DFT results

1. transition state of the gas-phase abstraction reaction between SiH3N(CH3)2 and CH3 to give SiH3N(CH2)(CH3) and CH4, on the doublet potential energy surface: ωB97X-D3(BJ) C-H distance (breaking bond) 1.28 Å, C-H Mayer bond order (breaking bond) 0.60, C-H distance (forming bond) 1.45 Å, C-H Mayer bond order (forming bond) 0.45
2. gaseous CH2F⁺, singlet, cation of: fluoromethyl radical: ωB97X-D3(BJ) C-H distance (center to ligand) 1.097 Å, C-F distance 1.231 Å, F-C-H angle 117 degrees, H-C-H angle 126 degrees
3. gaseous CHFClBr⁻, doublet, in loosely held pieces, anion of: bromochlorofluoromethane: ωB97X-D3(BJ) C-H distance 1.100 Å, C-F distance 1.343 Å, C-Cl distance 1.721 Å, C-Br distance 3.540 Å
4. gas-phase reaction between Zn(C2H5)2 and atomic Cl yielding Zn(C2H4)(C2H5) and HCl by abstraction: ωB97X-D3(BJ) C-H distance (reacting bond in the first reactant) 1.10 Å, C-H Mayer bond order (reacting bond in the first reactant) 0.98, Hirshfeld charge on the Zn in the first reactant 0.48 e, Hirshfeld charge on the C at the reaction site in the first reactant -0.14 e
5. transition state of the gas-phase abstraction Ru(CH2CHCHCH2)(PhEt) + H → Ru(cyclo[C(CHCH3)CHCHCHCHCH])(CH2CHCHCH2) + H2, doublet path; PhEt: ethylbenzene: ωB97X-D3(BJ) C-H distance (breaking bond) 1.29 Å, C-H Mayer bond order (breaking bond) 0.54, H-H distance (forming bond) 1.00 Å, H-H Mayer bond order (forming bond) 0.44
6. the gas-phase abstraction Al(CH3CH(CH3)O)(CH3)2 + CH3 → Al(CH3CH(CH2)O)(CH3)2 + CH4: ωB97X-D3(BJ) C-H distance (reacting bond in the first reactant) 1.10 Å, C-H Mayer bond order (reacting bond in the first reactant) 0.97, Hirshfeld charge on the Al in the first reactant 0.61 e, Hirshfeld charge on the C at the reaction site in the first reactant -0.12 e
7. gas-phase abstraction from In(CH3)3 by CH3 to form In(CH2)(CH3)2 and CH4: ωB97X-D3(BJ) C-H distance (reacting bond in the first reactant) 1.10 Å, C-H Mayer bond order (reacting bond in the first reactant) 0.95, Hirshfeld charge on the In in the first reactant 0.60 e, Hirshfeld charge on the C at the reaction site in the first reactant -0.31 e
8. reactant complex of the gas-phase abstraction Ru(C6H6)(chd) + Cl → Ru(cyclo[CH2CHCHCHCHCH])(C6H6) + HCl, doublet; chd: 1,3-cyclohexadiene: ωB97X-D3(BJ) C-H distance (bond that the reaction breaks) 1.10 Å, C-H Mayer bond order (bond that the reaction breaks) 0.94, Cl-H distance (bond that the reaction forms) 3.32 Å, Cl-H Mayer bond order (bond that the reaction forms) 0.00
9. the gas-phase abstraction SiH3N(CH3)2 + CH3 → SiH3N(CH2)(CH3) + CH4: ωB97X-D3(BJ) C-H distance (new bond in the second product) 1.10 Å, C-H Mayer bond order (new bond in the second product) 1.00, Hirshfeld charge on the C in the second product -0.17 e
10. the reactant complex of the gas-phase abstraction Ru(chd)(CO)3 + H → Ru(cyclo[CH2CHCHCHCHCH])(CO)3 + H2, doublet; chd: 1,3-cyclohexadiene: ωB97X-D3(BJ) C-H distance (bond that the reaction breaks) 1.11 Å, C-H Mayer bond order (bond that the reaction breaks) 0.92, H-H distance (bond that the reaction forms) 2.05 Å, H-H Mayer bond order (bond that the reaction forms) 0.00
11. gas-phase reaction Si(CH3)3(OCH3) + Si(O)(OSiH3)3 → Si(CH3)3(OCH2) + Si(OH)(OSiH3)3, second reactant: a molecular model of a non-bridging oxygen, which is an Si-O radical; surface modeled: silica: ωB97X-D3(BJ) C-H distance (reacting bond in the first reactant) 1.11 Å, C-H Mayer bond order (reacting bond in the first reactant) 0.97, Hirshfeld charge on the C at the reaction site in the first reactant -0.03 e
12. entrance complex for the Al(CH2)(CH3)Cl + H2O abstraction channel of the gas-phase Al(CH3)2Cl + OH reaction, spin doublet: ωB97X-D3(BJ) C-H distance (bond that the reaction breaks) 1.09 Å, C-H Mayer bond order (bond that the reaction breaks) 0.95, O-H distance (bond that the reaction forms) 3.11 Å, O-H Mayer bond order (bond that the reaction forms) 0.00
13. reactant complex of the gas-phase abstraction Ir(MeCp)(chd) + H → Ir(cyclo[C(CH2)CHCHCHCH])(chd) + H2, doublet; chd: 1,3-cyclohexadiene: ωB97X-D3(BJ) C-H distance (bond that the reaction breaks) 1.10 Å, C-H Mayer bond order (bond that the reaction breaks) 0.96, H-H distance (bond that the reaction forms) 5.34 Å, H-H Mayer bond order (bond that the reaction forms) 0.00
14. transition state for the gas-phase abstraction reaction SiH(CH3)3 + O → SiH(CH2)(CH3)2 + OH, via the spin-triplet route: ωB97X-D3(BJ) C-H distance (breaking bond) 1.29 Å, C-H Mayer bond order (breaking bond) 0.56, O-H distance (forming bond) 1.24 Å, O-H Mayer bond order (forming bond) 0.48
15. gaseous CHClI⁺, singlet, cation of: chloroiodomethyl radical: ωB97X-D3(BJ) C-H distance 1.090 Å, C-Cl distance 1.623 Å, C-I distance 1.968 Å, Cl-C-H angle 117 degrees, Cl-C-I angle 125 degrees, H-C-I angle 119 degrees
16. gaseous CH2NH: PBE0-D3(BJ) C-H distance 1.09 Å, C-N distance 1.26 Å, N-H distance 1.02 Å